Within r²SCAN, interstitial H in a-InGaZnO4 cooled at a rate of 3 K ps⁻¹ (charge: -1, H–Zn bond: 1.59 Å, H–Ga bond: 1.74 Å, nearest O to H: 2.36 Å) (remark: a learned potential made the glass; this method's wavenumbers just missed their lab check) is found to have a highest harmonic wavenumber of H of 1904 cm^-1 and a Bader charge of H of -0.45 e.